YNbIr2Sb2 (Pmn21), (100) surface, 8.9 Å film / rVV10 (remark: doubtful: the gap is so narrow that the bands may be crossed or inverted) / theoretical band gap: 0.03 eV
AuY6Se5 (No. 12), (010) slab, 6.1 Å thick / HSE06 / theoretical band gap: 0.00 eV
In2CuAu6 (No. 136) / AM05 / theoretical band gap: 0.00 eV
CrPdAs (Pnma), (001) surface, 3.8 Å film / PBEsol+DMFT / theoretical band gap: 0.00 eV
AlPdZr2 (No. 123), (110) slab, 10.6 Å thick / r2SCAN / theoretical band gap: 0.00 eV
TiPt3S3Se5 (Cm) / HSE06+D3(BJ) / theoretical band gap: 0.57 eV
HfOsAs (P-62m), (10-10) surface, 22.5 Å film / MS-B86bl / theoretical band gap: 0.00 eV; vs lab value: bulk HfOsAs (C22 (Fe2P type), P-62m): band gap 0 eV (a metal, no gap)
PbSnCs2Br6 (No. 83) / DD-r2SCANH / theoretical band gap: 2.28 eV